Computed values

At the DFT (r2SCAN) level, Y2ZnGa2O7 (space group Pnnm) shows a bulk modulus of 166 GPa.

According to DFT (r2SCAN), CoSb2 (space group P21212) has a bulk modulus of 107 GPa.

According to DFT (r2SCAN), LiBaCuS2 (space group Fddd) has a bulk modulus of 59 GPa.

At the DFT (r2SCAN) level, Fe3Co4Zn (space group Im-3m) shows a bulk modulus of 187 GPa.